| crystal | space group | case | theory | remark | result |
|---|---|---|---|---|---|
| NiSi₂ | Fm3̄m, cubic | ideal stoichiometry | r²SCAN + transition-state theory with r²SCAN vibrations | this method missed its lab check on diffusion in compounds; which defect holds an off-stoichiometry is unsure; leaves out a mechanism that could be faster | Arrhenius activation energy at 300 °C of the net-transport (not tracer) diffusivity of Si 2.00 eV; log10 of the net-transport (not tracer) diffusivity of Si in cm²/s at 100 °C -28.1; log10 of the net-transport (not tracer) diffusivity of Si in cm²/s at 300 °C -18.7; log10 of the net-transport (not tracer) diffusivity of Si in cm²/s at 400 °C -16.1; prefactor of the net-transport (not tracer) diffusivity of Si 0.08 cm²/s; activation volume of the net-transport (not tracer) diffusivity of Si 0.60 atomic volumes |
| ScSi | Cmcm, orthorhombic | ideal stoichiometry | RPBE + transition-state theory with r²SCAN vibrations | the same calculation in r2SCAN missed its lab check on diffusion in compounds; a lower path may exist | Arrhenius activation energy at 300 °C of the net-transport (not tracer) diffusivity of Si (along a) 4.46 eV; log10 of the net-transport (not tracer) diffusivity of Si in cm²/s at 100 °C (along a) -59.5; log10 of the net-transport (not tracer) diffusivity of Si in cm²/s at 300 °C (along a) -38.4; log10 of the net-transport (not tracer) diffusivity of Si in cm²/s at 400 °C (along a) -32.6 |
| Ru₂Si | Pnma, orthorhombic | ideal stoichiometry | r²SCAN + transition-state theory with r²SCAN vibrations | this method missed its lab check on diffusion in compounds; a lower path may exist | Arrhenius activation energy at 300 °C of the net-transport (not tracer) diffusivity of Si (along b) 3.58 eV; log10 of the net-transport (not tracer) diffusivity of Si in cm²/s at 100 °C (along b) -49.4; log10 of the net-transport (not tracer) diffusivity of Si in cm²/s at 300 °C (along b) -32.7; log10 of the net-transport (not tracer) diffusivity of Si in cm²/s at 400 °C (along b) -28.0; prefactor of the net-transport (not tracer) diffusivity of Si (along b) 0.07 cm²/s; activation volume of the net-transport (not tracer) diffusivity of Si (along b) 0.93 atomic volumes |
| NiSi | Pnma, orthorhombic | 0.2 at% Ni above stoichiometry | RPBE + transition-state theory with r²SCAN vibrations | the same calculation in r2SCAN missed its lab check on diffusion in compounds; a lower path may exist | Arrhenius activation energy at 300 °C of the net-transport (not tracer) diffusivity of Si (along c) 1.91 eV; log10 of the net-transport (not tracer) diffusivity of Si in cm²/s at 100 °C (along c) -28.0; log10 of the net-transport (not tracer) diffusivity of Si in cm²/s at 300 °C (along c) -19.0; log10 of the net-transport (not tracer) diffusivity of Si in cm²/s at 400 °C (along c) -16.5 |
| Ni₂Si | Pnma, orthorhombic | ideal stoichiometry | r²SCAN + transition-state theory with r²SCAN vibrations | this method missed its lab check on diffusion in compounds; a lower path may exist | Arrhenius activation energy at 300 °C of the net-transport (not tracer) diffusivity of Si (along a) 2.83 eV; log10 of the net-transport (not tracer) diffusivity of Si in cm²/s at 100 °C (along a) -40.4; log10 of the net-transport (not tracer) diffusivity of Si in cm²/s at 300 °C (along a) -27.0; log10 of the net-transport (not tracer) diffusivity of Si in cm²/s at 400 °C (along a) -23.3; prefactor of the net-transport (not tracer) diffusivity of Si (along a) 0.008 cm²/s; activation volume of the net-transport (not tracer) diffusivity of Si (along a) 1.29 atomic volumes |
| ZrSi₂ | Cmcm, orthorhombic | 0.2 at% Si above stoichiometry | PBEsol + transition-state theory with r²SCAN vibrations | the same calculation in r2SCAN missed its lab check on diffusion in compounds; a lower path may exist | Arrhenius activation energy at 300 °C of the net-transport (not tracer) diffusivity of Si (along c) 2.22 eV; log10 of the net-transport (not tracer) diffusivity of Si in cm²/s at 100 °C (along c) -31.0; log10 of the net-transport (not tracer) diffusivity of Si in cm²/s at 300 °C (along c) -20.5; log10 of the net-transport (not tracer) diffusivity of Si in cm²/s at 400 °C (along c) -17.6 |
| Ni₃Si | Pm3̄m, cubic | 0.2 at% Si above stoichiometry | r²SCAN + transition-state theory with r²SCAN vibrations | this method missed its lab check on diffusion in compounds; uses lower magnetic states in which it wasn't relaxed | Arrhenius activation energy at 300 °C of the net-transport (not tracer) diffusivity of Si 2.21 eV; log10 of the net-transport (not tracer) diffusivity of Si in cm²/s at 100 °C -33.4; log10 of the net-transport (not tracer) diffusivity of Si in cm²/s at 300 °C -23.0; log10 of the net-transport (not tracer) diffusivity of Si in cm²/s at 400 °C -20.1; prefactor of the net-transport (not tracer) diffusivity of Si 0.0003 cm²/s; activation volume of the net-transport (not tracer) diffusivity of Si 0.84 atomic volumes |
| ZrSi | Cmcm | stoichiometric crystal | r²SCAN + transition-state theory with r²SCAN vibrations | this method missed its lab check on diffusion in compounds; a lower path may exist | Arrhenius activation energy at 300 °C of the net-transport (not tracer) diffusivity of Si (along a) 5.95 eV; log10 of the net-transport (not tracer) diffusivity of Si in cm²/s at 100 °C (along a) -80.2; log10 of the net-transport (not tracer) diffusivity of Si in cm²/s at 300 °C (along a) -52.2; log10 of the net-transport (not tracer) diffusivity of Si in cm²/s at 400 °C (along a) -44.4; prefactor of the net-transport (not tracer) diffusivity of Si (along a) 1 cm²/s; activation volume of the net-transport (not tracer) diffusivity of Si (along a) 1.51 atomic volumes |
| PdSi | Pnma, orthorhombic | ideal stoichiometry | PBEsol + transition-state theory with r²SCAN vibrations | the same calculation in r2SCAN missed its lab check on diffusion in compounds; a lower path may exist | Arrhenius activation energy at 300 °C of the net-transport (not tracer) diffusivity of Si (along b) 1.91 eV; log10 of the net-transport (not tracer) diffusivity of Si in cm²/s at 100 °C (along b) -27.8; log10 of the net-transport (not tracer) diffusivity of Si in cm²/s at 300 °C (along b) -18.8; log10 of the net-transport (not tracer) diffusivity of Si in cm²/s at 400 °C (along b) -16.3 |
| CaSi | Cmcm, orthorhombic | 0.2 at% Si above stoichiometry | r²SCAN + transition-state theory with r²SCAN vibrations | this method missed its lab check on diffusion in compounds; a lower path may exist; uses lower magnetic states in which it wasn't relaxed | Arrhenius activation energy at 300 °C of the net-transport (not tracer) diffusivity of Si (along a) 1.00 eV; log10 of the net-transport (not tracer) diffusivity of Si in cm²/s at 100 °C (along a) -19.9; log10 of the net-transport (not tracer) diffusivity of Si in cm²/s at 300 °C (along a) -15.1; log10 of the net-transport (not tracer) diffusivity of Si in cm²/s at 400 °C (along a) -13.8; prefactor of the net-transport (not tracer) diffusivity of Si (along a) 4e-07 cm²/s; activation volume of the net-transport (not tracer) diffusivity of Si (along a) 1.07 atomic volumes |
| LaSi₂ | I4₁/amd, tetragonal | 0.2 at% Si above stoichiometry | RPBE + transition-state theory with r²SCAN vibrations | the same calculation in r2SCAN missed its lab check on diffusion in compounds; leaves out a mechanism that could be faster; a lower path may exist | Arrhenius activation energy at 300 °C of the net-transport (not tracer) diffusivity of Si (along c) 1.57 eV; log10 of the net-transport (not tracer) diffusivity of Si in cm²/s at 100 °C (along c) -21.7; log10 of the net-transport (not tracer) diffusivity of Si in cm²/s at 300 °C (along c) -14.3; log10 of the net-transport (not tracer) diffusivity of Si in cm²/s at 400 °C (along c) -12.3 |
| Pt₂Si | I4/mmm, tetragonal | 0.2 at% Pt above stoichiometry | r²SCAN + transition-state theory with r²SCAN vibrations | this method missed its lab check on diffusion in compounds; a lower path may exist | Arrhenius activation energy at 300 °C of the net-transport (not tracer) diffusivity of Si (in the basal plane) 2.75 eV; log10 of the net-transport (not tracer) diffusivity of Si in cm²/s at 100 °C (in the basal plane) -40.2; log10 of the net-transport (not tracer) diffusivity of Si in cm²/s at 300 °C (in the basal plane) -27.2; log10 of the net-transport (not tracer) diffusivity of Si in cm²/s at 400 °C (in the basal plane) -23.6; prefactor of the net-transport (not tracer) diffusivity of Si (in the basal plane) 0.0009 cm²/s; activation volume of the net-transport (not tracer) diffusivity of Si (in the basal plane) 0.69 atomic volumes |
| HfSi₂ | Cmcm, orthorhombic | 0.2 at% Hf above stoichiometry | r²SCAN + transition-state theory with r²SCAN vibrations | this method missed its lab check on diffusion in compounds; a lower path may exist | Arrhenius activation energy at 300 °C of the net-transport (not tracer) diffusivity of Si (along c) 0.36 eV; log10 of the net-transport (not tracer) diffusivity of Si in cm²/s at 100 °C (along c) -9.7; log10 of the net-transport (not tracer) diffusivity of Si in cm²/s at 300 °C (along c) -8.0; log10 of the net-transport (not tracer) diffusivity of Si in cm²/s at 400 °C (along c) -7.5; prefactor of the net-transport (not tracer) diffusivity of Si (along c) 1e-05 cm²/s; activation volume of the net-transport (not tracer) diffusivity of Si (along c) 0.06 atomic volumes |
| TiSi | Pnma, orthorhombic | ideal stoichiometry | RPBE + transition-state theory with r²SCAN vibrations | the same calculation in r2SCAN missed its lab check on diffusion in compounds; leaves out a mechanism that could be faster; a lower path may exist | Arrhenius activation energy at 300 °C of the net-transport (not tracer) diffusivity of Si (along b) 2.76 eV; log10 of the net-transport (not tracer) diffusivity of Si in cm²/s at 100 °C (along b) -38.7; log10 of the net-transport (not tracer) diffusivity of Si in cm²/s at 300 °C (along b) -25.6; log10 of the net-transport (not tracer) diffusivity of Si in cm²/s at 400 °C (along b) -22.0 |
| Rh₂Si | Pnma, orthorhombic | 0.2 at% Si above stoichiometry | r²SCAN + transition-state theory with r²SCAN vibrations | this method missed its lab check on diffusion in compounds; a lower path may exist | Arrhenius activation energy at 300 °C of the net-transport (not tracer) diffusivity of Si (along b) 1.25 eV; log10 of the net-transport (not tracer) diffusivity of Si in cm²/s at 100 °C (along b) -23.5; log10 of the net-transport (not tracer) diffusivity of Si in cm²/s at 300 °C (along b) -17.6; log10 of the net-transport (not tracer) diffusivity of Si in cm²/s at 400 °C (along b) -16.0; prefactor of the net-transport (not tracer) diffusivity of Si (along b) 3e-07 cm²/s; activation volume of the net-transport (not tracer) diffusivity of Si (along b) 0.80 atomic volumes |
| TiSi2 | Fddd | 0.2 at.% excess Si, with a the shortest axis and c the longest | r²SCAN + transition-state theory with r²SCAN vibrations | this method missed its lab check on diffusion in compounds; leaves out a mechanism that could be faster; a lower path may exist | Arrhenius activation energy at 300 °C of the net-transport (not tracer) diffusivity of Si (along a) 1.31 eV; log10 of the net-transport (not tracer) diffusivity of Si in cm²/s at 100 °C (along a) -20.9; log10 of the net-transport (not tracer) diffusivity of Si in cm²/s at 300 °C (along a) -14.8; log10 of the net-transport (not tracer) diffusivity of Si in cm²/s at 400 °C (along a) -13.1; prefactor of the net-transport (not tracer) diffusivity of Si (along a) 0.0005 cm²/s; activation volume of the net-transport (not tracer) diffusivity of Si (along a) 0.29 atomic volumes |
| Mo₅Si₃ | I4/mcm, tetragonal | 0.2 at% Si above stoichiometry | r²SCAN + transition-state theory with r²SCAN vibrations | this method missed its lab check on diffusion in compounds; a lower path may exist | Arrhenius activation energy at 300 °C of the net-transport (not tracer) diffusivity of Si (in the basal plane) 5.18 eV; log10 of the net-transport (not tracer) diffusivity of Si in cm²/s at 100 °C (in the basal plane) -69.9; log10 of the net-transport (not tracer) diffusivity of Si in cm²/s at 300 °C (in the basal plane) -46.3; log10 of the net-transport (not tracer) diffusivity of Si in cm²/s at 400 °C (in the basal plane) -39.5; prefactor of the net-transport (not tracer) diffusivity of Si (in the basal plane) 0.2 cm²/s; activation volume of the net-transport (not tracer) diffusivity of Si (in the basal plane) 0.67 atomic volumes |